Calculated properties

With r²SCAN, we obtain for Zn at the coincidence interface of Mo(001) with TiN(001) (one solute atom per 0.79 nm², matched at 8:9 surface cells, rotated by 45°, TiN strained by -0.7% and -0.7%) (remark: not checked against measurements; an idealized interface, with no sites tried inside the TiN) a solute segregation energy to the lowest-energy site from a substitutional site in bulk Mo (negative if bound) of -1.81 eV.